r2SCAN run on Ba7PbRu16O48 [P-31m] finished: elastic shear modulus = 38 GPa, elastic modulus = 101 GPa
r2SCAN run on Heusler ScPd2Sn finished: bulk modulus B = 137 GPa
r2SCAN run on Hf3Cu3N [Fd-3m] finished: lowest antisite pair formation energy = 2.19 eV
PBEsol run on Hf4BN2 [Cmcm], (130) surface finished: E_vac − E_F = 3.63 eV
HSEsol run on Ag4Zn7In4SnTe16 [I-4] finished: mass density = 5.83 g cm⁻³, E_compound − E_competing phases = 47 meV/atom
r2SCAN run on TiPo [P63/mmc] finished: maximum atomic magnetic moment μ_max = 1.55 μB, magnetisation μ_0M = 0.00 T, magnitude of the spin polarization at the Fermi level = 0.00 %
HSE06 run on CaLa17Sc6O36 [P1] (remark: the magnetic order is undecided) finished: magnetization M = 0.02 μ_B/atom
r²SCAN+rVV10 run on Pb4GeTe5 [R-3m], neutral Te vacancy, Te-rich finished: formation enthalpy = 2.30 eV